Simulation summary

[r2SCAN meta-GGA] ScBiSbInO6 (R3), 8 GPa: frequency of the lowest Γ-point optical mode (negative values denote imaginary frequencies) = 98.30 1/cm, orientationally averaged electronic relative permittivity ε_r,∞ = 5.430, isotropically averaged refractive index n(λ → ∞) = 2.330, Δn (n_e − n_o) = -0.108
[DFT (PBEsol)] MgHg3S2Te2 (R3m), +1% biaxial strain in the (0001) plane: frequency of the lowest Γ-point optical mode (negative values denote imaginary frequencies) = 17.50 1/cm
[SG4] LiSrP (P-6m2), under biaxial strain of -2.4% in the (11-20) plane: frequency of the lowest Γ-point optical mode (negative values denote imaginary frequencies) = 147.1 1/cm
[PET-MAD-S 1.6 (machine-learned potential)] CaAg2Ge2 (I4/mmm), +1% uniaxial strain along [110]: frequency of the lowest Γ-point optical mode (negative values denote imaginary frequencies) = 58.76 1/cm
[DFT (PBEsol)] Mg3ZnO4 (P3m1), +0.75% biaxial strain in the (0001) plane: frequency of the lowest Γ-point optical mode (negative values denote imaginary frequencies) = 91.43 1/cm, mean κ_lat (T = 300 K) = 36.88 W/m-K, lattice contribution to the thermal conductivity normal to the c axis at room temperature = 45.62 W/m-K, phonon thermal conductivity along the c-axis at room temperature = 19.42 W/m-K, isotropic average of the lattice thermal conductivity tensor at room temperature in the absence of isotopic disorder = 39.87 W/m-K
[DFT (PBEsol)] wurtzite InAs, [11-20] axis strained uniaxially by -1%: frequency of the lowest Γ-point optical mode (negative values denote imaginary frequencies) = 37.86 1/cm
[r2SCAN meta-GGA] Ag2CdVTe4 (I-42m): frequency of the lowest Γ-point optical mode (negative values denote imaginary frequencies) = 32.73 1/cm
[DFT (PBEsol)] AuCd5 (P-62m): frequency of the lowest Γ-point optical mode (negative values denote imaginary frequencies) = 59.37 1/cm, ρ_ab (phonon-limited, 300 K) = 7.315 μΩ cm, ρ_c (phonon-limited, 300 K) = 5.068 μΩ cm, electron-phonon coupling strength λ = 0.266, electronic mean free path at room temperature = 22.21 nm
[DFT (PBEsol)] Hg4SSeTe2 (Amm2): frequency of the lowest Γ-point optical mode (negative values denote imaginary frequencies) = 16.04 1/cm
[optB88-vdW] ZrSeS4 (P2/m): frequency of the lowest Γ-point optical mode (negative values denote imaginary frequencies) = -34.20 1/cm
[DFT-LDA] LuCoH6 (R-3m): frequency of the lowest Γ-point optical mode (negative values denote imaginary frequencies) = 71.61 1/cm, orientationally averaged electronic relative permittivity ε_r,∞ = 10.16, isotropically averaged refractive index n(λ → ∞) = 3.188, Δn (n_e − n_o) = 0.165
[DFT (PBEsol)] ZrPtGa (P63/mmc): frequency of the lowest Γ-point optical mode (negative values denote imaginary frequencies) = 65.50 1/cm